compound, case, method, remark, diagonal component of the surface stress tensor along the 6.73 Å cell edge (tension positive) [N/m], in-plane surface stress normal to the 6.73 Å lattice vector (positive = tensile) [N/m], abs. shear surface stress (along the 6.73 Å cell axis) [N/m]
"freestanding Hf0.5Zr0.5O2 membrane with (-111) faces and 5 cation layers, derived from the monoclinic P21/c polymorph", "alternating Hf/Zr layers, 2 substitution(s) of 2 F for one O per 44 Å² cell on each side", r2SCAN+rVV10, not checked against measurements, -0.09, -0.47, 0.82